Simulation summary

At the r²SCAN level, LaMgTiN₃ (space group #62) shows a mass density of 4.72 g/cm3, a decomposition energy (negative if stable) of 190 meV/atom and an atomization energy per atom of 5.48 eV per atom. According to r2SCAN+rVV10, MgPdInSb₃ (space group #8) has a mass density of 6.59 g/cm3, a decomposition energy (negative if stable) of 49 meV/atom, an atomization energy per atom of 3.23 eV per atom and a DOS at the Fermi level of 0.33 per eV per atom.